amorphous HfO2 surface with an OH density of 6.7 nm⁻², HfCl4 adsorbed on a full inhibitor layer of 1,2,4-triazole (bound by triazole + OH* → C2H2N3* + H2O; 4.2 per nm²), less one molecule per cell,, 1.19 nm² cell
functional: transition-state theory on optB88-vdW//r²SCAN+rVV10
remark: not checked against measurements; one patch of a glass that a learned potential made; the adsorbed precursor has a lower state, perhaps behind a barrier; with estimated vibrations
Arrhenius activation energy of molecular desorption (250 °C): 1.40 eV
log10 of the rate constant of molecular desorption in s⁻¹ (150 °C): 0.8
log10 of the rate constant of molecular desorption in s⁻¹ (250 °C): 4.0
log10 of the rate constant of molecular desorption in s⁻¹ (350 °C): 6.2

β-Si3N4(0001) functionalized with Si-H (6.0 nm⁻²) and NH (6.0 nm⁻²), (cyclopentadienyl)tris(dimethylamido)hafnium adsorbed, 1.50 nm² cell
functional: transition-state theory on ωB97M-V//r²SCAN+rVV10
remark: not checked against measurements
Arrhenius activation energy of molecular desorption (250 °C): 0.81 eV
log10 of the rate constant of molecular desorption in s⁻¹ (150 °C): 9.0
log10 of the rate constant of molecular desorption in s⁻¹ (250 °C): 10.9
log10 of the rate constant of molecular desorption in s⁻¹ (350 °C): 12.1
log10 of the rate constant of molecular desorption in s⁻¹ (450 °C): 13.0